Simulation summary

We ran r²SCAN+rVV10 on Cs₂Cu₂HfSe₄ (C222) and found that its average QTAIM atomic volume of Cs is 35.3 Å3, its average QTAIM atomic volume of Cu is 15.7 Å3, its average QTAIM atomic volume of Hf is 14.6 Å3 and its average QTAIM atomic volume of Se is 33.5 Å3. We ran r²SCAN+rVV10 on AuIBr₃ (P1) and found that its average QTAIM atomic volume of Au is 22.1 Å3, its average QTAIM atomic volume of I is 37.7 Å3 and its average QTAIM atomic volume of Br is 34.4 Å3. We ran r²SCAN+U+rVV10 on Sn2VF6 (C2/m) and found that its average QTAIM atomic volume of Sn is 20.4 Å3, its average QTAIM atomic volume of V is 10.8 Å3 and its average QTAIM atomic volume of F is 13.3 Å3. When WMn2Pd9 (P4/mmm) is calculated with DFT (r2SCAN), the average QTAIM atomic volume of W is 13.7 Å3, the average QTAIM atomic volume of Mn is 11.2 Å3 and the average QTAIM atomic volume of Pd is 15.9 Å3. When YFe₆Ge₆ (Cmcm) is calculated with DFT (r2SCAN), the average QTAIM atomic volume of Y is 13.9 Å3, the average QTAIM atomic volume of Fe is 11.8 Å3 and the average QTAIM atomic volume of Ge is 16.8 Å3. We ran r²SCAN+U on MgNi₂O₄ (Pmmn) and found that its average QTAIM atomic volume of Mg is 5.1 Å3, its average QTAIM atomic volume of Ni is 7.4 Å3 and its average QTAIM atomic volume of O is 12.5 Å3. When BaSrBi (P4/nmm) is calculated with r²SCAN+rVV10, the average QTAIM atomic volume of Ba is 35.1 Å3, the average QTAIM atomic volume of Sr is 24.6 Å3 and the average QTAIM atomic volume of Bi is 61.8 Å3. When Mg₃Au₄Ga₂ (C2/m) is calculated with DFT (r2SCAN), the average QTAIM atomic volume of Mg is 6.1 Å3, the average QTAIM atomic volume of Au is 27.4 Å3 and the average QTAIM atomic volume of Ga is 16.6 Å3. When AgAu₄Zn (C2/m) is calculated with DFT (r2SCAN), the average QTAIM atomic volume of Ag is 15.3 Å3, the average QTAIM atomic volume of Au is 18.6 Å3 and the average QTAIM atomic volume of Zn is 11.9 Å3. When Rb₂CuMnBr₆ (I4/mmm) is calculated with r²SCAN+U+rVV10, the average QTAIM atomic volume of Rb is 28.3 Å3, the average QTAIM atomic volume of Cu is 11.9 Å3, the average QTAIM atomic volume of Mn is 11.7 Å3 and the average QTAIM atomic volume of Br is 34.5 Å3. We ran DFT (r2SCAN) on Cu5GeP (P4/mmm) and found that its average QTAIM atomic volume of Cu is 11.8 Å3, its average QTAIM atomic volume of Ge is 15.9 Å3 and its average QTAIM atomic volume of P is 15.4 Å3. When WMnPt₁₄ (P4/mmm) is calculated with DFT (r2SCAN), the average QTAIM atomic volume of W is 12.2 Å3, the average QTAIM atomic volume of Mn is 9.4 Å3 and the average QTAIM atomic volume of Pt is 15.8 Å3. When Ba2GeSi (Amm2) is calculated with DFT (r2SCAN), the average QTAIM atomic volume of Ba is 31.0 Å3, the average QTAIM atomic volume of Ge is 34.1 Å3 and the average QTAIM atomic volume of Si is 33.4 Å3. We ran DFT (r2SCAN) on EuMgRuH₆ (F-43m) and found that its average QTAIM atomic volume of Eu is 17.4 Å3, its average QTAIM atomic volume of Mg is 6.6 Å3, its average QTAIM atomic volume of Ru is 17.4 Å3 and its average QTAIM atomic volume of H is 7.8 Å3. We ran DFT (r2SCAN) on Zr₄O (Pm-3m) and found that its average QTAIM atomic volume of Zr is 20.9 Å3 and its average QTAIM atomic volume of O is 10.4 Å3. When Cs₂PdSeS (Imm2) is calculated with r²SCAN+rVV10, the average QTAIM atomic volume of Cs is 34.9 Å3, the average QTAIM atomic volume of Pd is 21.6 Å3, the average QTAIM atomic volume of Se is 31.2 Å3 and the average QTAIM atomic volume of S is 28.0 Å3. When YAgGe₂S₆ (C2/c) is calculated with DFT (r2SCAN), the average QTAIM atomic volume of Ag is 20.5 Å3, the average QTAIM atomic volume of Y is 15.0 Å3, the average QTAIM atomic volume of Ge is 13.2 Å3 and the average QTAIM atomic volume of S is 28.2 Å3. When MgIn₆Bi₂ (C2/c) is calculated with r²SCAN+rVV10, the average QTAIM atomic volume of Mg is 9.0 Å3, the average QTAIM atomic volume of In is 26.9 Å3 and the average QTAIM atomic volume of Bi is 37.0 Å3. We ran DFT (r2SCAN) on K₂BaBe₂H₈ (R-3m) and found that its average QTAIM atomic volume of K is 20.0 Å3, its average QTAIM atomic volume of Ba is 26.7 Å3, its average QTAIM atomic volume of Be is 2.2 Å3 and its average QTAIM atomic volume of H is 12.8 Å3. We ran DFT (r2SCAN) on Bi₆Ti₃RuO₁₈ (P1) and found that its average QTAIM atomic volume of Bi is 17.6 Å3, its average QTAIM atomic volume of Ti is 7.2 Å3, its average QTAIM atomic volume of Ru is 9.4 Å3 and its average QTAIM atomic volume of O is 12.6 Å3. We ran DFT (r2SCAN) on CaYRh2 (P4/mmm) and found that its average QTAIM atomic volume of Ca is 12.2 Å3, its average QTAIM atomic volume of Y is 14.8 Å3 and its average QTAIM atomic volume of Rh is 25.7 Å3. We ran r²SCAN+rVV10 on KBiGe2Cl8 (P-1) and found that its average QTAIM atomic volume of K is 21.4 Å3, its average QTAIM atomic volume of Bi is 20.6 Å3, its average QTAIM atomic volume of Ge is 19.9 Å3 and its average QTAIM atomic volume of Cl is 32.6 Å3. When Ti₃Rh₅ (Cmmm) is calculated with DFT (r2SCAN), the average QTAIM atomic volume of Ti is 9.1 Å3 and the average QTAIM atomic volume of Rh is 17.5 Å3. When C13H13N5O (P-1) is calculated with r²SCAN+rVV10, the average QTAIM atomic volume of C is 8.7 Å3, the average QTAIM atomic volume of H is 5.6 Å3, the average QTAIM atomic volume of O is 13.6 Å3 and the average QTAIM atomic volume of N is 15.2 Å3. We ran r²SCAN+rVV10 on Sr₆PdBi₂ (P-62m) and found that its average QTAIM atomic volume of Sr is 24.7 Å3, its average QTAIM atomic volume of Pd is 60.9 Å3 and its average QTAIM atomic volume of Bi is 60.5 Å3. We ran DFT (r2SCAN) on Y4RhZn3 (P4/mmm) and found that its average QTAIM atomic volume of Y is 16.8 Å3, its average QTAIM atomic volume of Rh is 28.0 Å3 and its average QTAIM atomic volume of Zn is 26.8 Å3. When La₆AuAs₅ (C2/m) is calculated with r²SCAN+rVV10, the average QTAIM atomic volume of La is 23.3 Å3, the average QTAIM atomic volume of Au is 35.7 Å3 and the average QTAIM atomic volume of As is 35.5 Å3. We ran r²SCAN+rVV10 on LaEuI₄ (C2/c) and found that its average QTAIM atomic volume of La is 24.5 Å3, its average QTAIM atomic volume of Eu is 22.4 Å3 and its average QTAIM atomic volume of I is 45.3 Å3. When TiNbZnIn (Pmmm) is calculated with DFT (r2SCAN), the average QTAIM atomic volume of Ti is 11.9 Å3, the average QTAIM atomic volume of Nb is 18.8 Å3, the average QTAIM atomic volume of Zn is 17.1 Å3 and the average QTAIM atomic volume of In is 21.4 Å3. We ran DFT (r2SCAN) on YPdGa (P-62m) and found that its average QTAIM atomic volume of Y is 15.2 Å3, its average QTAIM atomic volume of Pd is 24.0 Å3 and its average QTAIM atomic volume of Ga is 19.5 Å3. We ran DFT (r2SCAN) on Sc₅ZrAs₆ (C2/m) and found that its average QTAIM atomic volume of Sc is 11.0 Å3, its average QTAIM atomic volume of Zr is 14.3 Å3 and its average QTAIM atomic volume of As is 29.3 Å3. When nickel selenate (Cmcm) is calculated with r²SCAN+U, the average QTAIM atomic volume of Ni is 8.9 Å3, the average QTAIM atomic volume of Se is 8.1 Å3 and the average QTAIM atomic volume of O is 13.3 Å3.